Compound & Space group & Theory & Calculated E$_{g}$ [eV] \\
\hline
SrMgP$_{2}$O$_{7}$ (strontium magnesium pyrophosphate) & No. 14 & HSE & 7.39 \\